When a C atom (in C2H5; bonded to 2 H and C, and to Si of the surface) of reacted ZnEt2 (split into C2H5Zn (on N) and C2H5 (on Si)) on bare (10-10) face of beta-Si3N4 (coverage 0.76 per nm²) is calculated with PBEsol ΔSCF on r2SCAN+rVV10 geometries (remark: not checked against measurements; other products may be lower), the C 1s binding energy shift referenced to C bonded to 2 H, C and Zn in gaseous diethylzinc is 0.35 eV.
We ran optB88-vdW//rev-vdW-DF2 on the reaction Rh(EtCp)(CO)2* → Rh(EtCp)(CO)* + CO* on Rh(111) precovered with 10.2 H per nm² (1.57 nm² cell) (remark: the same calculation in rev-vdW-DF2 missed its lab check on clean surfaces' barriers) and found that its energy barrier for the surface reaction from the adsorbed initial state is 0.00 eV, its TS energy vs. gas-phase reactant is -3.14 eV and its TS energy shift, covered minus clean surface, gas-referenced is 0.24 eV.
When a Zn atom (neighbours O at 1.95, 1.97 and 1.98 Å; H at 1.66 Å; nearest metal Zn at 2.92 Å; 1.66 Å from the defect) at an O vacancy holding two H (charge +2; as one H on metal and a hydroxyl; the missing O was bonded to 1 In and 2 Zn; nearest metals Zn at 1.9 Å, Zn at 2.0 Å, In at 2.2 Å, Zn at 2.7 Å and Zn at 3.1 Å) in amorphous In-Ga-Zn oxide (In:Ga:Zn = 5:1:6) is calculated with HSE06 on r2SCAN geometries (remark: such values missed their lab check; a learned potential made the glass), the C_Q (e²qQ/h) of ⁶⁷Zn is 12.1 MHz and the asymmetry parameter of the nuclear quadrupole interaction is 0.73.
When a C atom (bonded to 3 H and C, and to Ru of the surface) of intact adsorbed Hf(MeCp)2Me(OMe) on bare (0001)-oriented ruthenium surface (coverage 0.63 per nm²) is calculated with PBEsol ΔSCF on r2SCAN+rVV10 geometries (remark: not checked against measurements; partly dissociated, with a bond stretched by over 18%; at best metastable, as a reacted form is lower), the core-level C 1s binding-energy shift (relative to C bonded to 3 H and C in gaseous Hf(MeCp)2Me(OMe), 1.50 Å from its heavy neighbour, after adding the adsorbate-free surface's work function) is -1.03 eV.
We ran HSE06 hybrid DFT on an added Ga atom (bonded to 3 Ga at 2.37 to 2.38 Å and 1 Al at 2.39 Å; 5.0 Å into the Al0.25Ga0.75As from the interface) at Ga on As's site (charge -2; 5.0 Å into the Al0.25Ga0.75As from the interface) in a stack of commensurately strained Al0.25Ga0.75As on (001) GaAs (remark: one small model of the interface; the alloy is an ordered stand-in) and found that its IAO partial charge on Ga in the ground state is -0.47 e.
When the reaction 1/2 [Cu(Me-amd)]2(g) + [Al(CH3)2Cl]2(g) → Cu(s) + Al(Me-amd)Cl2(g) + Al(CH3)3(g) + CH3(g) (Me-amd: N,N'-dimethylacetamidinate) is calculated with r2SCAN+rVV10//rev-vdW-DF2 (remark: this method missed its lab check, putting depositions too far uphill), the reaction energy (electronic) is 0.88 eV, the ΔrG at 200 °C, pi = 1 bar for every gas is -0.53 eV, the ΔrG at 300 °C, pi = 1 bar for every gas is -0.79 eV and the ΔrG at 400 °C, pi = 1 bar for every gas is -1.06 eV.
When interstitial F in amorphous In-Ga-Zn-O with an In:Ga:Zn atomic ratio of 1:4:1 (mean over sites) is calculated with DD-PBE0 + transition-state theory with r2SCAN prefactors (remark: a learned potential made the glass; not checked against measurements; a lower hop is often missed; one hop doesn't show how mobile it is), the log10 of the lowest-barrier hop rate per second, charge -1, F moving to another site, at 100 °C is -2.2, the log10 of the lowest-barrier hop rate per second, charge -1, F moving to another site, at 250 °C is 2.1 and the log10 of the lowest-barrier hop rate per second, charge -1, F moving to another site, at 400 °C is 4.6.
We ran DFT-LDA on a SrZrO3-based perovskite alloy with 1 Zn on the Zr sublattice and 2 La on the Sr sublattice per 8 formula units (lowest arrangement found, stress-free, space group P1, pseudocubic axes a ≤ b ≤ c) (remark: not checked against measurements; the cell is polar, so this may be a frozen ferroelectric's response; includes local shifts around the defects) and found that its ionic polarization calculated from formal charges is 4.6 μC/cm².
We ran DD-PBE0 on Cl on O's site in amorphous In-Ga-Zn oxide (In:Ga:Zn = 2:2:1) (remark: a learned potential made the glass; not checked against measurements; a lower hop is often missed; one hop doesn't show how mobile it is; the sites that gave a value needn't be typical) and found that its std. dev. over sites of the minimum single-hop Cl migration energy, charge state +1 is 0.50 eV.
When the aqueous conversion of [Sn(C2H8NO)2(OH)2]²⁺ (distorted seesaw, singlet, ligand bound by 2 alcohol OH, protonated at amine N ×2 and coordinated alcohol O ×2) to [Sn(C2H7NO)2]²⁺ (seesaw, singlet, ligand bound by 2 alcohol OH and 2 amine N, protonated at coordinated alcohol O ×2) (balanced by liquid water; ligand, in any protonation state: ethanolamine) is calculated with r2SCAN-D4/SMD//B3LYP-D4 with no outer waters (remark: not checked against measurements), the standard Gibbs energy change (ΔG°, 25 °C) is 4.2 kJ/mol.
We ran rev-vdW-DF2 on PH2(ads) on CoSi2(110) with Co/Si termination and found that its adsorbate net charge from Bader charge analysis is -0.35 e, its Δφ on adsorption at 1.21 nm² per adsorbate is -0.34 eV and its wavenumber of the stiffest harmonic adsorbate mode is 2345 cm⁻¹.
We ran r2SCAN meta-GGA on a Ga atom (neighbours O at 1.83, 1.86, 1.90 and 1.93 Å; nearest metal Ga at 2.95 Å; 3.47 Å from the defect) at interstitial H (charge +1; as a hydroxyl; nearest metals Ga at 2.4 Å, Ga at 2.5 Å, Ga at 2.9 Å, Ga at 3.1 Å and Zn at 3.3 Å) in amorphous Ga-Zn-O with Ga:Zn = 5:1 (remark: such values missed their lab check; a learned potential made the glass) and found that its gallium-71 quadrupolar coupling C_Q is -31.8 MHz and its asymmetry parameter of the nuclear quadrupole interaction is 0.87.
We ran PBE0-D3(BJ)/SMD//B3LYP-D4 on F⁻-mediated splitting of Ti(OH)3-OTi(OH)3 (TiO2 model cluster) at its Ti–O bond under aqueous conditions (no further explicit waters, etchant at 1 mol/L, a path on which the metal first binds the new group) (remark: this method missed its lab check; the change with temperature is unreliable; the metal has fewer neighbors than in many solids, so may react far more easily than its film; the metal may hold too few waters; with so few waters the barrier may be far off; ωB97M-V's barriers on metals are below measured ones; forms with a further bridge, which can be much lower, were left out) and found that its base-10 logarithm of the per-bond Eyring rate in s⁻¹ at 80 °C and an etchant concentration of 1 mol L⁻¹ is 5.0.
We ran r2SCAN molecular dynamics on the recoil ejection of OH from the surface of α-cristobalite SiO2(101) with 4.9 F per nm², then modified (added HF: 0.6 per nm²) (kick along the outward normal to the group OH as a whole, which has 1 O-Si bond to the surface and whose O lies 0.61 Å below the highest atom, 1.63 nm² cell at 0 K) (remark: not checked against measurements; the threshold for a recoil of one of its atoms alone could be quite different) and found that its threshold recoil energy Eth is 8.00 eV and its threshold recoil energy as a multiple of the removal energy without relaxation is 1.34.
We ran r2SCAN + T-matrix and Boltzmann transport on W_Si in 3C-carborundum (neutral, 2 unpaired electrons, 1e20 defects/cm³) (remark: this method missed its lab check; leaves out scattering by the defect's spin or reorientation) and found that its κL at 200 K is 216 W/m·K, its κL at 400 K is 151 W/m·K and its κL at 600 K is 114 W/m·K.
We ran PBEsol + Kubo-Greenwood on a random distribution of Cu on the Si sublattice of nickel disilicide (Fm-3m) (5.8 per 100 lattice sites, or 9% of the Si sites, atoms at rest, averaged over directions) (remark: over 15% unsure, as the sampled cells differ) and found that its residual electrical resistivity is 34.6 micro-ohm cm and its residual electrical resistivity normalized by defect concentration is 6.0 μΩ cm per % of sites.
We ran HSE06 on r2SCAN geometries on an In atom (neighbours O at 2.06, 2.09, 2.14, 2.16 and 2.33 Å; nearest metal In at 3.23 Å; 7.03 Å from the defect) at an O vacancy holding one H (charge 0; as H on metal; the missing O was bonded to 2 Ga and 1 Zn; nearest metals Ga at 1.7 Å, Zn at 2.0 Å, Ga at 2.3 Å, Zn at 3.2 Å and Ga at 3.3 Å) in amorphous mixed oxide of indium, gallium and zinc in the atomic proportions 1:3:6 (remark: not checked against measurements; a learned potential made the glass; this method's Ga and In couplings were 30 to 70% too small in two measured radicals; the isotropic part lacks core polarization; this form is never the stable one in HSE06) and found that its isotropic hyperfine parameter a for In-115 is 64.3 MHz, its ¹¹⁵In hyperfine interaction along the principal axis of weakest coupling is 62.1 MHz, its principal hyperfine parameter Aii of ¹¹⁵In (second largest in magnitude) is 62.2 MHz and its ¹¹⁵In hyperfine interaction along the principal axis of strongest coupling is 68.8 MHz.
When a Ti atom (in Cl3Ti; bonded to 3 Cl, and to 2 Ge and 2 Si of the surface) of reacted TiCl4 (split into Cl3Ti (on Ge and Si) and Cl (on Si)) on bare Si0.5Ge0.5(100) in the p(2×2) buckled-dimer reconstruction (coverage 0.82 per nm²) is calculated with HSE06 ΔSCF on r2SCAN+rVV10 geometries (remark: its lab check passed, but had no case like this; one random arrangement of the alloy; its calibration, in a metal, may not carry over; other products may be lower; less sure, as electrons probably drifted into a level that the hole pulls down; less sure for a transition metal in a compound), the binding energy Eb of the titanium 2p3/2 level with respect to the vacuum level of the surface without adsorbates (calibrated to one measured line) is 460.52 eV.
We ran r2SCAN meta-GGA on an O atom (bonded to 4 In; 3.70 Å from the defect) at an O vacancy (charge +2; the missing O was bonded to 3 In; nearest metals In at 2.2 Å, In at 2.4 Å, In at 2.7 Å, Zn at 2.9 Å and In at 3.4 Å) in amorphous In-Zn oxide (In:Zn = 5:1) (remark: such values missed their lab check; a learned potential made the glass) and found that its NQCC C_Q for ¹⁷O is 1.43 MHz and its asymmetry parameter of the nuclear quadrupole interaction is 0.50.
When an O atom (bonded to 1 Al at 1.80 Å, 1 Ga at 1.83 Å and 1 In at 2.14 Å; 2.6 Å from the defect's centre; 0.4 Å into the amorphous Al2O3 from the interface) at an O vacancy with added F (charge +1; 2.3 Å into the amorphous Al2O3 from the interface) in a stack of amorphous Al2O3 on an amorphous InGaZnO4 substrate is calculated with HSE06 ΔSCF (remark: atoms' shifts narrowly missed their lab check; one small model of the interface), the ΔEB(O 1s) referenced to the average line position inside the a-Al2O3 layer without the defect is 0.32 eV.
When the aqueous equilibrium [Cr(H2O)6]³⁺ + C2H7NO ⇌ [Cr(C2H8NO)(OH)(H2O)4]³⁺ + H2O (ligand, in any protonation state: ethanolamine) is calculated with ωB97M-V/SMD//B3LYP-D4 with 12 explicit outer waters (remark: this method missed its lab check; the method's mean absolute error on like measurements is 2.5 log units), the log10 of the complex formation constant at 25 °C is 3.8 and the standard-state reaction Gibbs free energy (25 °C) is -21.9 kJ/mol.
We ran optB88-vdW//rev-vdW-DF2 on the reaction 3 Hf(N(CH3)2)3Cp(g) + 4 (CH3)2NNH2(g) → Hf3N4(s) + 3 CpH(g) + 3 HN(CH3)2(g) + CH3NCH2(g) + 9/2 C2H4(g) + 9 HCN(g) + 15 H2(g) (remark: this method missed its lab check, putting depositions too far uphill) and found that its reaction energy (electronic) is 15.95 eV, its ΔrG at 200 °C, pi = 1 bar for every gas is -7.48 eV, its ΔrG at 300 °C, pi = 1 bar for every gas is -11.44 eV and its ΔrG at 400 °C, pi = 1 bar for every gas is -15.41 eV.
We ran DD-PBE0 on HSE06 geometries on F on O's site next to interstitial F in monoclinic ZrO2 (P21/c) (charge -1, spin 1/2, on the O site with 3 Zr at a mean 2.09 Å, about C1 symmetry, nucleus: Zr with 6 O at 2.13 to 2.30 Å and 2 F at 2.31 to 2.52 Å, with the most spin) (remark: hardly checked against measurements for such a metal; much of the isotropic part may be the PAW potential's error; the isotropic part is numerically unsure by about 3 MHz; the orbital term is left out, and may be large; the isotropic part lacks core polarization) and found that its ⁹¹Zr isotropic hyperfine coupling constant is 107 MHz.
We ran r2SCAN-D4//ωB97X-D3(BJ) on the gas-phase ligand exchange NbCp(CO)4 + AlH3 → NbH(CO)4 + AlH2Cp (remark: not checked against measurements) and found that its enthalpy change from reactants to products at 298 K is 213.9 kJ/mol.
We ran RPBE//rev-vdW-DF2 on CH3CH(CH2)CH3 elimination from Al(CH3CH(CH2)CH3)3* to Al(CH3CH(CH2)CH3)2* + CH3CH(CH2)CH3* on Al/Sc-terminated Al3Sc(111) with a Br precoverage of 6.9 per nm² (2.03 nm² cell) (remark: it binds differently on the clean surface) and found that its TS energy shift, covered minus clean surface, gas-referenced is 1.62 eV.
We ran LAK on r2SCAN geometries on a Zn atom (bonded to 4 O; 3.53 Å from the defect) at an O vacancy holding one H (charge +1; as H on metal; the missing O was bonded to 1 Ga and 2 Zn; nearest metals Ga at 1.8 Å, Zn at 1.9 Å, Zn at 2.6 Å, Zn at 3.4 Å and Ga at 3.4 Å) in amorphous Ga-Zn-O with Ga:Zn = 1:2 (remark: such values missed their lab check; a learned potential made the glass) and found that its C_Q (e²qQ/h) of ⁶⁷Zn is 17.7 MHz.
When Ta on Sb's site in BiSbTe3 (P2/m) (an ordered alloy) is calculated with r2SCAN+rVV10 (remark: the spin is unsure), the no. of unpaired e⁻ (charge +2) is 0.0, the no. of unpaired e⁻ (charge +1) is 1, the no. of unpaired e⁻ (charge 0) is 2, the on-site magnetic moment of Ta in the +1 charge state, integrated over the PAW sphere is 0.66 μ_B and the on-site magnetic moment of Ta in the 0 charge state, integrated over the PAW sphere is 1.06 μ_B.
When antipolar orthorhombic (Pbca) ZrO2 doped with 6.25 cat.% Ca, charge-compensated by oxygen vacancies on 3.12% of the O sites (clamped to the polar phase's (111) plane at +2% biaxial strain, in its own lowest orientation, one quasi-random Zr30Ca2O62 cell) is calculated with DFT (PBEsol) (remark: not checked against measurements), the shortest edge length of the pseudo-cubic unit cell is 5.088 Å, the intermediate pseudo-cubic cell parameter is 5.148 Å and the longest pseudocubic lattice constant is 5.278 Å.
When vacancy-assisted Pd migration in zirconium boride (P6/mmm) (on Zr's site, paired with a vacancy of Zr) is calculated with optB86b-vdW on r2SCAN geometries (remark: the same calculation in r2SCAN missed its lab check; may not be converged with the cell's size), the diffusion activation energy at constant vacancy concentration is 4.19 eV.
When Fe_Ti in anatase titanium(IV) oxide (I41/amd) (net spin 3 μB at charge +1 and 4 μB at charge 0) is calculated with HISS (remark: the same atoms are lower as another defect; the host also self-traps holes; such barriers missed their lab check, and real ones can be far lower), the activation barrier for capture of a hole at charge 0, Marcus model is 0.00 eV.
We ran DD-r2SCAN on Au_Ga in β-gallium sesquioxide (C2/m) (on the Ga site with 6 O neighbours at a mean 2.00 Å, net spin 0 μB at charge 0 and 1 μB at charge -1) (remark: the host also self-traps holes; such values missed their lab check) and found that its photon energy of vertical emission on hole capture at charge -1, if radiative is 2.34 eV and its Franck-Condon photoionization energy for hole release from charge 0 is 5.23 eV.
We ran HSE06 hybrid DFT on interstitial O near the interface of amorphous Al2O3 on amorphous InGa3Zn2O8 (5.8 Å into the amorphous InGa3Zn2O8 from interface 1, bonded to 1 O at charge +2, bonded to 1 Ga + 2 In + 1 Zn at charge -2) (remark: one site in one model; the defect moves or rebonds away from this site; its depth differs with its charge; this method missed its lab check) and found that its effective correlation energy U_eff at charge state 0 is 1.09 eV and its effective correlation energy U_eff at charge state -1 is -1.20 eV.